Simulation summary

When conversion of the ring substituent CH(CH3)2 to C(CH3)2 in adsorbed cyclo[C(CH(CH3)2)CHCHC(CH3)(O)CHCH], with release of H* onto Ru(10-11) is calculated with harmonic transition-state theory on optB88-vdW//rev-vdW-DF2 (remark: the same calculation in rev-vdW-DF2 missed its lab check on barriers), the log10 of the forward rate constant in s⁻¹ (200 °C) is 10.5, the log10 of the forward rate constant in s⁻¹ (300 °C) is 10.8, the log10 of the forward rate constant in s⁻¹ (400 °C) is 11.1 and the log10 of the backward rate constant in s⁻¹ (300 °C, per site at unit coverages) is 7.2.
We ran harmonic transition-state theory on optB88-vdW//rev-vdW-DF2 on the dissociation of adsorbed BHN(CH3)2 into adsorbed BN(CH3)2 and H on Mo(111) (remark: the same calculation in rev-vdW-DF2 missed its lab check on barriers) and found that its log10 of the forward rate constant in s⁻¹ (200 °C) is 11.3, its log10 of the forward rate constant in s⁻¹ (300 °C) is 11.7, its log10 of the forward rate constant in s⁻¹ (400 °C) is 11.9 and its log10 of the backward rate constant in s⁻¹ (300 °C, per site at unit coverages) is 9.8.